At the r²SCAN level, MoCrO6 in Amm2 (+1.5% biaxial strain in the (001) plane, other dimensions held) shows an effective mass of electrons of 0.93 mₑ.
According to r²SCAN, lithium metatitanate (Li$_2$TiO$_3$) in C2/c has an effective mass of electrons of 1.05 mₑ.